DFT results

compound  space group  theory  plasma energy of the free electrons [eV]
Lu4N3  Pm-3m  r2SCAN, from the optical spectrum  3.32